First-principles data

With DFT-r2SCAN, we obtain for PdTl₂F₃Cl (Amm2, no. 38) a lowest optical phonon at the zone centre (negative if imaginary) of 25.33 cm⁻¹. With PET-OMat-S (machine-learned potential), we obtain for Pt₃LaB (P4mm, no. 99) a shear modulus (Hill average) of 53.74 GPa, a Young's modulus (Hill average) of 145.1 GPa, an elastic constant C11 of 218.7 GPa, an elastic constant C12 of 131.6 GPa, an elastic constant C13 of 130.4 GPa and an elastic constant C33 of 223.8 GPa. Calculations on NbHf₄S₈Te₂ (P3m1, no. 156) (uniaxially strained by +2% along [112̄0]) with r2SCAN+rVV10 yield a density of states within about 0.4 eV of the Fermi level of 0.289 states/eV per atom, an energy relative to the unstrained cell of 3.367 meV/atom and a uniaxial stress, positive in tension of 2.345 GPa. Calculations on C₄H₁₀N₄O₂ (P2₁/c, no. 14) ([010], [001] shear strain component = +5.4%) with rVV10 (remark: doubtful) yield a mean electron effective mass of 2.90 m_e. Calculations on CdGaInO₄ (R3m, no. 160) (constrained to the InGaZnO₄ lattice) with DFT-PBEsol (remark: doubtful) yield a mean electronic relative permittivity of 4.729 and a long-wavelength refractive index (mean over directions) of 2.175. With AM05, we obtain for FeMn₃B₃C (Pm, no. 6) (under biaxial strain of +2.4% in the (001) plane) a net magnetic moment of 0.77 μB/atom. Calculations on NiV₂ (I4/mmm, no. 139) with DFT (LDA) yield a volume of 11.9 Å³/atom. With PBEsol+D3(BJ), we obtain for InBPSb (P222₁, no. 17) (remark: doubtful) a density of states within about 0.2 eV of the Fermi level of 0.467 states/eV per atom. Calculations on Ag₂Rb₅KBr₄ (C2/m, no. 12) (uniaxially strained by -0.75% along [100]) with DFT-PBEsol (remark: doubtful) yield a hole mass (harmonic mean over directions) of 1.473 m_e. Calculations on ULi₄O₅ (I4/m, no. 87) ((001) in-plane biaxial strain of +2.25%, no out-of-plane cell relaxation) with DFT-HSE06 yield a calculated band gap of 4.18 eV. Calculations on Ti₃N₂O (C2/m, no. 12) (constrained to the Ti₃C₂O lattice) with HSE12s yield a density of states within about 0.4 eV of the Fermi level of 0.354 states/eV per atom. With rev-vdW-DF2, we obtain for VZr₂S₄Se₂ (P3m1, no. 156) a net magnetic moment of 0.10 μB/atom. Calculations on In₂AuNi₂ (P3m1, no. 156) with DFT (LDA) yield a density of states within about 0.2 eV of the Fermi level of 0.498 states/eV per atom. In experiments on TiO2 (rutile, P42/mnm), the shear modulus is 113.1 GPa, the Poisson's ratio is 0.28, the longitudinal speed of sound is 9400 m/s (average value) and the transverse speed of sound is 5.04 km/s. In experiments on TiO2 (tetragonal), the Young's modulus is 280 GPa. With DFT-r2SCAN, we obtain for titania-II (Pbcn, no. 60) a shear modulus (Hill average) of 97.18 GPa, a Young's modulus (Hill average) of 255.6 GPa, a Poisson's ratio (Hill average) of 0.315, a longitudinal speed of sound in a polycrystal of 9.145 km/s and a transverse speed of sound in a polycrystal of 4.750 km/s. Calculations on Al2B3N3As2 (R3m) with r2SCAN+rVV10 yield a density of states within about 0.2 eV of the Fermi level of 0.118 states/eV per atom. Calculations on Cu₂Rb₂STe (Amm2, no. 38) (uniaxially strained by -1.5% along [010]) with vdW-DF2 yield a calculated band gap of 1.50 eV.